Computed values

We ran HSE06 on r2SCAN geometries on hexagonal ZnO (P63mc) with Ti substituting for 6.25% of the Zn atoms (2.6×10²¹ cm⁻³) (non-SOC calculation, ordered array of neutral impurities, host at its undoped r2SCAN lattice constants) (remark: not checked against measurements) and found that its mean energy of the lowest majority-spin Ti d level in the conduction band (above the valence band edge) is 3.11 eV, its bottom of the lowest majority-spin Ti d level in the conduction band (above the valence band edge) is 3.03 eV, its top of the lowest majority-spin Ti d level in the conduction band (above the valence band edge) is 3.12 eV, its occupied fraction of the lowest Ti d-derived majority-spin level inside the conduction band is 100 % and its share on Ti of the lowest majority-spin Ti d level in the conduction band is 85 %.